DFT results

Q: What does B3LYP-D4/C-PCM with no outer waters give for aqueous [Sr(C6H4O2)(H2O)6] (distorted dodecahedral, singlet, ligand bound by 2 phenolic O; ligand, in any protonation state: catecholate)?
A: The shortest bond length from Sr to the ligand's phenolic O is 2.494 Å, the longest bond length from Sr to the ligand's phenolic O is 2.645 Å, the shortest bond distance between strontium and an aqua ligand is 2.577 Å and the d_max(Sr–OH2) is 2.718 Å.